DFT results

* NbV2O6 (space group P-3m1, no. 164): PBE+U (remark: doubtful: the average over energy may be far from the value at the Fermi level itself, and can even change the other way) density of electronic states g(E) within roughly 0.2 eV on either side of the Fermi level 0.533 states/eV per atom
* CsCl-type ScAl, (001) biaxial strain, ε = -1.2%: revPBE density of electronic states g(E) within roughly 0.2 eV on either side of the Fermi level 0.400 states/eV per atom, average electron speed at the Fermi level 4.500 10⁵ m/s
* Heusler LiAg2In (space group Fm-3m): PBEsol+SOC density of electronic states g(E) within roughly 0.2 eV on either side of the Fermi level 0.268 states/eV per atom, average electron speed at the Fermi level 12.56 10⁵ m/s
* Ti3C2 (space group R3m, no. 160), under biaxial strain of +3% in the (0001) plane, other dimensions fixed: PBE density of electronic states g(E) within roughly 0.2 eV on either side of the Fermi level 0.466 states/eV per atom, strain energy 29.09 meV atom⁻¹, half-trace of the in-plane stress tensor (compression negative) 12.22 GPa
* rock-salt scandium phosphide (space group Fm-3m, no. 225), under an applied pressure of 16 GPa: PBE density of electronic states g(E) within roughly 0.2 eV on either side of the Fermi level 0.130 states/eV per atom
* Ti4CN3 (space group Cmmm, no. 65), (100) biaxial strain, ε = -1%: AM05 density of electronic states g(E) within roughly 0.2 eV on either side of the Fermi level 0.340 states/eV per atom, strain energy 3.548 meV atom⁻¹, half-trace of the in-plane stress tensor (compression negative) -6.494 GPa
* In2PbHfO4 (space group P-3m1, no. 164): RPBE density of electronic states g(E) within roughly 0.2 eV on either side of the Fermi level 0.272 states/eV per atom
* tungsten mononitride (WN) (space group P6_3mc, no. 186), under biaxial strain of +2.4% in the (10-10) plane, other dimensions fixed: PBEsol density of electronic states g(E) within roughly 0.2 eV on either side of the Fermi level 0.698 states/eV per atom, average electron speed at the Fermi level 3.855 10⁵ m/s, strain energy 30.75 meV atom⁻¹, half-trace of the in-plane stress tensor (compression negative) 16.94 GPa